an isolated pair of neutral As and Ir atoms, lowest electronic state found, spin-unrestricted / scalar-relativistic r²SCAN / excess of α over β electrons at an interatomic distance of 0.35 Å 2 / excess of α over β electrons at an interatomic distance of 0.4 Å 2 / excess of α over β electrons at an interatomic distance of 0.45 Å 2 / excess of α over β electrons at an interatomic distance of 0.5 Å 2 / excess of α over β electrons at an interatomic distance of 0.6 Å 2 / excess of α over β electrons at an interatomic distance of 0.7 Å 2
amorphous In-Ga-Zn oxide (In:Ga:Zn = 4:2:3), O atom (bonded to 2 In and 1 Ga at 1.84 to 2.12 Å), defect-free, quenched sample 5 / DFT-r2SCAN (remark: such values missed their lab check; a learned potential made the glass) / ¹⁷O quadrupolar coupling constant C_Q 4.75 MHz / quadrupolar asymmetry parameter ηQ 0.41
CH4 adsorbed on the Co(0001) surface / r²SCAN+rVV10//rev-vdW-DF2 (remark: the same calculation in rev-vdW-DF2 missed its lab check) / energy of adsorption (negative = exothermic) -0.16 eV
Mn in place of Ti paired with a vacancy of O at the 180° domain wall on (100) in tetragonal PbTiO3, with a and b clamped to SrTiO3, charge 0, defect at (0.5, 0.5, 0.5) and (0.5, 0, 0.5) of the non-polar parent's cell, one defect per 65 Å² of wall / PBEsol on r²SCAN+rVV10 geometries (remark: not checked against measurements) / domain-wall binding energy of the defect (positive = bound) 0.417 eV / unsigned energy difference of the defect between the two domains 0.001 eV
CoSi2(111) without adsorbates, its outer trilayer consisting of one Co plane between two Si planes, surface Si atom (bonded to 3 Co and 3 Si, and to C of the adsorbate; 0.1 Å below the adsorbate-free surface's top heavy atom) beside intact adsorbed Pt(MeCp)Me3, surface concentration Γ = 0.91 nm⁻² / RPBE ΔSCF on r²SCAN+rVV10 geometries (remark: its lab check passed, but had no case like this) / Fermi-referenced Si 2p3/2 XPS binding energy calibrated to a single measured peak 99.25 eV / EB(Si 2p3/2) − EB(substrate Si 2p3/2) -0.24 eV
Pbcn SnO2 (110) slab model (α-PbO2 prototype, 5 cation layers, no substrate), bare slab, Miller indices for a 4.7 × 5.7 × 5.2 Å cell / PBEsol on r²SCAN+rVV10 geometries (remark: not checked against measurements) / E_surf (mean of both faces) 1.35 J/m2 / relative energy with respect to the bulk rutile phase (P42/mnm) 369.6 meV per cation / relative energy of the corresponding bulk phase (bulk rutile, P42/mnm, taken as zero) 42.4 meV per cation / absolute difference in E_vac between the top and bottom surfaces 0.00 eV
4H-SiC in P63mc, O_C-C_Si associate, 4H, q = 0, Si site (4 × C at 1.88–1.89 Å) + C site (4 × Si at 1.88–1.90 Å) / DFT-r2SCAN (remark: such values missed their lab check; the frozen core may make Si's shifts 10 to 20% too large) / Si 2p ΔBE (initial state, defective minus perfect crystal, 3-atom average at 2.6 Å from the defect center) 0.94 eV / Si 2p ΔBE (initial state, defective minus perfect crystal, 3-atom average at 3.7 Å from the defect center) -0.30 eV
HI adsorbed on amorphous Al2O3 with 7.2 OH per nm², coverage 0.90 per nm², intact / HSE06-D3//r²SCAN+rVV10 (remark: not checked against measurements; one small patch, and a learned potential made the glass; the surface is metastable, as it has a lower form; at best metastable, as a reacted form is lower in r2SCAN+rVV10) / adsorption energy, defined as E(adsorbate/surface) − E(surface) − E(free adsorbate) -0.54 eV
monoclinic Ga2O3, Ti_i / DFT-HSE06 (remark: a lower state may be missing; less sure for a partly filled d or f shell; the host's gap may be too narrow; this method missed its lab check) / (4+/3+) thermodynamic transition level above the valence band edge 2.87 eV / (4+/3+) thermodynamic transition level below the conduction band edge 1.35 eV / (3+/2+) thermodynamic transition level above the valence band edge 3.71 eV / (3+/2+) thermodynamic transition level below the conduction band edge 0.51 eV
ZrN in Fm-3m, freestanding 1.83 nm (100) film, 8-layer slab / DFT-r2SCAN (remark: not checked against measurements) / excess energy with respect to bulk at 0 K 0.126 eV atom⁻¹ / excess energy normalized by the nominal surface area at 0 K 1.54 J/m2
non-polar orthorhombic (Pbcn) HfO2 with uncompensated vacancies on 3.12% of the O sites, Hf32O62 periodic cell, no epitaxial constraint, relaxed lattice / HSE06 on r²SCAN+rVV10 geometries (remark: not checked against measurements) / total energy relative to the ferroelectric orthorhombic phase (Pca21) 26.4 meV per formula unit
Al2Ti in Cmmm, V_Al, in the setting with a < b / DFT-r2SCAN (remark: not checked against measurements) / activation volume for migration along the a axis 2.2 Å3 / ν0 (Vineyard), a-axis hop 6.9 THz / magnitude of the imaginary frequency at the saddle point for migration along a 4.7 THz
reaction [Au(H2O)2]⁺ + Cl⁻ ⇌ [AuCl(H2O)] + H2O in aqueous solution / LC-ωPBE-D3(BJ)/SMD//B3LYP-D4 with no outer waters (remark: the same calculation in ωB97M-V/SMD missed its lab check; the method's mean absolute error on like measurements is 8.8 log units) / log10 of the complex formation constant at 25 °C 18.6
C in Fd-3m, W_C / DD-RSH-CAM / nearest-neighbour distance dNN of W (neighbour: C), charge +2 1.81 Å / off-center displacement of W (charge state +2) 0.54 Å / nearest-neighbour distance dNN of W (neighbour: C), charge +1 1.84 Å / off-center displacement of W (charge state +1) 0.08 Å / nearest-neighbour distance dNN of W (neighbour: C), charge 0 1.85 Å / off-center displacement of W (charge state 0) 0.03 Å
MgIn3 in Pm-3m / DFT-r2SCAN / a 4.598 Å [measured: a = 4.6 Å (L1_2 (AuCu3 type))]
α-PbO2-type TiO2 with 2 Sn substituted for Ti per 8 formula units, one quasi-random cell, stress-free, space group Pc / r²SCAN+rVV10 (remark: not checked against measurements; the α-PbO2-type cell's phonons weren't tested) / smallest lattice constant 4.594 Å / length of the intermediate cell axis 4.958 Å / lattice constant along the longest crystallographic axis 5.582 Å / volume per formula unit 31.78 Å3 / maximum atomic displacement from ideal positions 0.11 Å